Simulation summary

[PBEsol] BeSe2 (P6_3/mmc), at 2 gigapascals: cell volume per atom = 18 Å3/atom